Calculated properties

## orthorhombic FeCoB2 (No. 38), +1% uniaxial strain along [100]
DFT (LDA) results
theoretical bandgap: 0.00 eV

## tetragonal TiTaMo6 (No. 123), at 1.5 GPa
rSCAN results
theoretical bandgap: 0.00 eV

## orthorhombic Cd2ZnSeTe2 (No. 44), +6.75% shear strain between [010] and [001]
HSE06@PBE results
theoretical bandgap: 1.44 eV

## H-LaBO3
DFT-HSE06 results
theoretical bandgap: 6.22 eV

## TiSi5C6 (P3m1)
DFT-PBEsol results
theoretical bandgap: 1.07 eV

## Ga3InP4 (P3m1)
GW (G₀W₀@PBE) results
theoretical bandgap: 1.66 eV

## monoclinic La2GeSiO7 (No. 8)
optB88-vdW results
theoretical bandgap: 4.32 eV

## rhombohedral Ta3Se8 (No. 148)
DFT-PBE results
theoretical bandgap: 0.00 eV

## monoclinic Ga2Al2GeO8 (No. 8)
DFT-PBEsol results
theoretical bandgap: 2.99 eV

## orthorhombic PbSi2Ge3 (No. 21)
DFT (LDA) results
theoretical bandgap: 0.00 eV

## InGaS2, sheet, -1.5% biaxial strain in its plane
HSE06@PBE results
theoretical bandgap: 3.26 eV

## orthorhombic ordered ZnS0.5Se0.5 (No. 31), -0.8% biaxial strain in the (010) plane
DFT-r2SCAN results
theoretical bandgap: 2.17 eV